| compound | symmetry | case | functional | mean atomic volume [Å3/atom] |
|---|---|---|---|---|
| ZrTi₂Pt₃Si₃ | No. 156 | +2% biaxial strain in the (0001) plane | GGA-PBEsol | 18 |